Calculated properties

| Formula | Symmetry | Theory | net magnetization [μB/atom] |
|---|---|---|---|
| Ba4MgSi2N6 | Fddd | r²SCAN | 0.00 |
| Rh5CdGa4 | P4/mmm | r²SCAN | 0.00 |